First-principles data

Crystal  System  Theory  Remark  C_Q(¹¹⁵In) [MHz]
low-density amorphous structure of InGaZnO4 at 5.53 grams per cubic centimetre  In atom (bonded to 4 O; 3.47 Å from the defect) at an O vacancy holding one H (charge +1; as H on metal; the missing O was bonded to 1 In, 1 Ga and 1 Zn; nearest metals Zn at 1.9 Å, In at 2.1 Å, Ga at 2.7 Å, Zn at 3.4 Å and Zn at 3.4 Å)  HSE06 on r2SCAN geometries  such values missed their lab check, which had only other elements; a learned potential made the glass; includes a lasting rearrangement of the glass  315